Computed values

According to TM, Hf2Zr3MoN6 [P-62m] has a formation energy from the elements of -1.6 eV atom⁻¹.
According to HSE06, AlGaV$_2$O$_8$ [#12] has a formation energy from the elements of -2.5 eV atom⁻¹.
At the WC level, MoZn$_3$Ga$_3$ [#166] (remark: doubtful: it includes the strain energy of another functional's geometry) shows a formation energy from the elements of -0.1 eV atom⁻¹.
At the r2SCAN+D3(BJ) level, Cu2Si2S3O3 [Pmm2] shows a formation energy from the elements of -1.2 eV atom⁻¹.
According to SevenNet-0 (machine-learned potential), BeCdSeTe [#9] has a formation energy from the elements of -0.5 eV atom⁻¹.
According to r2SCAN+SOC, Cd$_2$ZnSe$_2$Te [#119] has a formation energy from the elements of -0.7 eV atom⁻¹.
According to PET-MAD-S 1.6 (machine-learned potential), Hf3Se5Te [P3m1] (remark: doubtful: it includes the strain energy of another functional's geometry) has a formation energy from the elements of -1.4 eV atom⁻¹.
According to LDA, HgCd$_3$Se$_2$Te$_2$ [#35] has a formation energy from the elements of -0.3 eV atom⁻¹.
At the r2SCAN level, Y6Al2C [Fm-3m] shows a formation energy from the elements of -0.4 eV atom⁻¹.
At the PET-OMat-S (machine-learned potential) level, MgYPd$_2$ [#123] shows a formation energy from the elements of -0.8 eV atom⁻¹.
According to RPA@r2SCAN, TaW [#129] has a formation energy from the elements of -0.1 eV atom⁻¹.
According to PBEsol, ScTeSe [Cm] has a formation energy from the elements of -1.2 eV atom⁻¹.
At the MS2 level, VPtS$_2$Se$_2$ [#156] (remark: doubtful: it includes the strain energy of another functional's geometry) shows a formation energy from the elements of -0.6 eV atom⁻¹.
At the PET-OMat-S (machine-learned potential) level, TaB$_3$ [#12] shows a formation energy from the elements of -0.4 eV atom⁻¹.
At the HSE06 level, BaSr$_2$CaS$_4$ [#10] (remark: doubtful: it includes the strain energy of another functional's geometry) shows a formation energy from the elements of -2.3 eV atom⁻¹.
At the optB88-vdW level, SrAgAsO$_4$ [#63] shows a formation energy from the elements of -1.7 eV atom⁻¹.